DFT results

compound & space group & system & method & result \\
\hline
cubic V$_{3}$Si & - & neutral vanadium on the silicon site, in the silicon-rich limit, using a cell of 32 atoms & DFT-PBE & formation energy 2.2 eV \\
TiNbRu2 & Fm-3m & - & DFT-PBEsol & lattice constant a 6.187 Å; density 9.619 g/cm³; mean distance to the nearest neighbour 2.679 Å; shortest distance between two atoms 2.679 Å \\
LiAg3Be4P4 & I4mm & - & PET-OMat-S (machine-learned potential) & formation energy -0.2 eV/atom \\
full-Heusler Ni$_{2}$MnSn(110) & - & 8.6 Å thin film & RPBE & net magnetic moment 1.1 μB/atom \\
InAlAsSb & Pmm2 & - & DFT-PBE & lattice constant a 4.354 Å; lattice constant b 4.400 Å; lattice constant c 6.191 Å \\
face-centered cubic Ru & - & neutral interstitial nitrogen, 27-atom simulation cell, with respect to the elemental phases & DFT-PBEsol & formation energy 0.2 eV \\
Tl$_{2}$O$_{3}$ (thallium oxide) & R$\bar{3}$c & neutral thallium self-interstitial, 30 atoms/cell & DFT-PBE & theoretical gap between filled and empty levels 0.000 eV \\
CdSbSe$_{3}$ & C2/m & free-standing 2D crystal, 1 ML & PBE0@PBE & ionization energy 6.6 eV \\